[ωB97X-D3(BJ)] reactant complex (RC) for the insertion reaction TiI4 + GeH2 → Ti(GeH2I)I3 in the gas phase, singlet: entropy at 298 K and 1 bar relative to the separated reactants = -137.8 J/(mol K), Ti-H distance (additional bond between the two reactants) = 1.89 Å, Ti-H Mayer bond order (additional bond between the two reactants) = 0.38, total Hirshfeld charge on the first reactant's atoms = 0.04 e
[ωB97X-D3(BJ)] the reactant complex of the gas-phase oxidative addition Mo(C6H6)(CO)2 + SiH2Cl2 → MoH(SiHCl2)(C6H6)(CO)2, singlet: entropy at 298 K and 1 bar relative to the separated reactants = -167.1 J/(mol K), Mo-Cl distance (additional bond between the two reactants) = 2.58 Å, Mo-Cl Mayer bond order (additional bond between the two reactants) = 0.37, total Hirshfeld charge on the first reactant's atoms = -0.08 e